Computed values

Q: What does PBEsol give for Hf₂Ti₂CrN₅ (Imm2)?
A: The density ρ is 9.458 g/cm3, the mean nearest-neighbour distance is 2.124 Å, the lattice constant a is 3.064 Å, the cell parameter along the b axis is 4.344 Å, the c-axis length is 15.16 Å and the average distance from the Cr site to its 6 nearest neighbors is 2.127 Å.

Task: estimate the PBE result for Sr₂MnRePb₄ (I-4m2).
Answer: density ρ 8.803 g/cm3, mean nearest-neighbour distance 3.042 Å, lattice constant a 4.466 Å, c-axis length 23.55 Å and mean distance between the Pb site and its first-shell neighbors 3.246 Å

Task: estimate the PBE result for wurtzite SiC.
Answer: density ρ 3.170 g/cm3, mean nearest-neighbour distance 1.893 Å, lattice constant a 3.092 Å, c-axis length 5.074 Å and shortest Si–X distance (X any atom) 1.893 Å
In the lab, it shows a density of 3.2 g/cm³ (2H wurtzite, single crystal, X-ray density, X-ray diffraction) and a = 3.081, c = 5.039 Å (α, wurtzite).

Q: What does PBE give for LaLu2AlO6 (P3m1)?
A: The density ρ is 7.868 g/cm3, the mean nearest-neighbour distance is 2.146 Å, the lattice constant a is 3.586 Å, the c-axis length is 11.60 Å and the average distance from the Al site to its 4 nearest neighbors is 2.016 Å.

Task: estimate the PBEsol result for Ni₃PdInBi (P3m1).
Answer: density ρ 11.36 g/cm3, mean nearest-neighbour distance 2.562 Å, lattice constant a 4.363 Å, c-axis length 5.377 Å and average distance from the Pd site to its 14 nearest neighbors 2.837 Å

Q: What does rev-vdW-DF2 give for SnMgO₂ (P4/nmm)?
A: The density ρ is 4.889 g/cm3, the mean nearest-neighbour distance is 2.065 Å, the lattice constant a is 3.889 Å, the c-axis length is 7.859 Å and the average distance from the Mg site to its 4 nearest neighbors is 2.001 Å.

Task: estimate the PBE result for TiV (Cmmm).
Answer: density ρ 5.407 g/cm3, mean nearest-neighbour distance 2.694 Å, lattice constant a 3.128 Å, cell parameter along the b axis 4.421 Å, c-axis length 4.388 Å and average distance from the V site to its 8 nearest neighbors 2.701 Å

Task: estimate the r2SCAN result for RuPdSi₂ (P2₁).
Answer: density ρ 8.258 g/cm3, mean nearest-neighbour distance 2.455 Å, lattice constant a 4.730 Å, cell parameter along the b axis 4.727 Å, c-axis length 4.744 Å and cell angle beta (conventional cell) 91.77 deg

Task: estimate the PBEsol result for NiZnO₂ (Cm).
Answer: density ρ 5.760 g/cm3, mean nearest-neighbour distance 1.933 Å, lattice constant a 5.669 Å, cell parameter along the b axis 3.264 Å, c-axis length 4.863 Å and cell angle beta (conventional cell) 90.03 deg

Q: What does PBEsol give for Cd₃SeTe₂ (P6₃mc)?
A: The density ρ is 5.832 g/cm3, the mean nearest-neighbour distance is 2.715 Å, the lattice constant a is 4.480 Å and the c-axis length is 22.00 Å.

Task: estimate the PBE result for PtPdFe₂ (Pmmm).
Answer: density ρ 12.32 g/cm3, mean nearest-neighbour distance 2.687 Å, lattice constant a 2.720 Å, cell parameter along the b axis 3.760 Å, c-axis length 5.446 Å and average distance from the Fe site to its 12 nearest neighbors 2.701 Å

Task: estimate the PBEsol result for rock-salt NaCl (Fm-3m).
Answer: density ρ 2.212 g/cm3, mean nearest-neighbour distance 2.799 Å, lattice constant a 5.598 Å and average distance from the Cl site to its 6 nearest neighbors 2.799 Å
In the lab, NaCl (Fm-3m) shows a density of 2.2 g/cm³ (rock salt, 290 K) and a = 5.641 Å (299 K, X-ray diffraction).